When monoclinic (P21/c) ZrO2 with Ca on 3.12% of the cation sites and compensating vacancies on 1.56% of the O sites (clamped to the polar phase's (001) plane at +1% biaxial strain, in its own lowest orientation, one quasi-random Zr31CaO63 cell) is calculated with LDA (remark: not checked against measurements), the calculated energy band gap (counting any defect levels) is 3.63 eV.
We ran r²SCAN on layered hexagonal AlN alloyed with Lu (8.33% of the cation sublattice), flat layers imposed (epitaxially strained to the (0001) plane of the wurtzite phase at -1% biaxial strain, single Al44Lu4N48 SQS) (remark: the same calculation in HSE06 missed its lab check) and found that its calculated energy band gap (counting any defect levels) is 3.37 eV.
We ran GGA-PBEsol on monoclinic (P21/c) HfO2 with Al on 12.5% of the cation sites and compensating vacancies on 3.12% of the O sites, with the dopants clustered on neighbouring sites (Hf28Al4O62 cell at its equilibrium lattice parameters) (remark: not checked against measurements) and found that its calculated energy band gap (counting any defect levels) is 3.79 eV.
We ran HSE06 on r²SCAN+rVV10 geometries on antipolar orthorhombic Pbca HfO2 with a calcium cation fraction of 3.12% and a compensating oxygen-vacancy concentration of 1.56% of O sites (in-plane lattice fixed to the polar phase's (111) plane at +3% biaxial strain, most stable orientation of this phase, one Hf31CaO63 special quasirandom structure) (remark: not checked against measurements) and found that its calculated energy band gap (counting any defect levels) is 5.81 eV.
When monoclinic (P21/c) ZrO2 with Sm on 6.25% of the cation sites and compensating vacancies on 1.56% of the O sites (stress-free, one quasi-random Zr30Sm2O63 cell) is calculated with HSE06 (remark: not checked against measurements; 4f levels left out), the calculated energy band gap (counting any defect levels) is 5.32 eV.
When the 180° domain wall on (010) in polar orthorhombic (Pca21) Hf0.5Zr0.5O2 (with the tetragonal pattern kept and the polar layers in register, cations ordered in planes that alternate along c) is calculated with HSE06 on r²SCAN+rVV10 geometries (remark: not checked against measurements), the calculated energy band gap (of a single domain, on the supercell's k-mesh) is 5.62 eV, the calculated energy band gap (with the walls, on the supercell's k-mesh) is 5.55 eV, the ΔE_VBM relative to a single domain is 0.09 eV and the ΔE_CBM (vs. single domain) is 0.02 eV.
We ran HSE06 on r²SCAN+rVV10 geometries on HfO2 in the polar orthorhombic Pca2_1 phase ((011) film biaxially strained by -1%, P reversal in 32 f.u., lowest path found, path unconstrained) and found that its calculated energy band gap (at the transition state) is 6.22 eV.
We ran HSE06 on r²SCAN+rVV10 geometries on polar orthorhombic (Pca21) Hf0.5Zr0.5O2 with Ca on 3.12% of the cation sites and compensating vacancies on 1.56% of the O sites (clamped to the polar phase's (001) plane at -3% biaxial strain, in its own lowest orientation, one quasi-random Zr16Hf15CaO63 cell) (remark: not checked against measurements) and found that its calculated energy band gap (counting any defect levels) is 5.19 eV.
We ran HSE06 on r²SCAN+rVV10 geometries on cation-codoped polar orthorhombic Hf0.5Zr0.5O2 containing In (6.25% of cation sites) and Ta (6.25% of cation sites) (no applied stress, Hf14Zr14In2Ta2O64 quasirandom supercell (one configuration), homogeneous reversal via polar-spacer layer interchange) (remark: another path to the same state is lower) and found that its calculated energy band gap (at the transition state) is 5.77 eV.
When Sn-alloyed BaTiO3 perovskite with 6 Sn on the Ti sublattice per 8 formula units (one SQS realization, zero-stress geometry, s.g. P4mm) is calculated with DD-PBE0 on r²SCAN+rVV10 geometries (remark: not checked against measurements), the calculated energy band gap is 3.84 eV.
We ran r²SCAN+rVV10 on polar o-HfO2 with 25% of the cations replaced by Sn (zero external stress, random alloy modelled by one Hf24Sn8O64 SQS) (remark: not checked against measurements) and found that its calculated energy band gap (counting any defect levels) is 3.90 eV.
When In-doped m-ZrO2 (P21/c), 12.5 cat% In, with 3.12% compensating O vacancies (zero external stress, random alloy modelled by one Zr28In4O62 SQS) is calculated with r²SCAN (remark: not checked against measurements), the calculated energy band gap (counting any defect levels) is 4.00 eV.